Calculated properties

| Crystal | Space group | System | Method | net magnetic moment μ [μB per atom] |
|---|---|---|---|---|
| ZnMoF6(11-20) surface | R-3 | d_slab = 10.4 Å | DFT (PBEsol) | 0.25 |
| CsOsF6 | R-3m | - | mBEEF | 0.38 |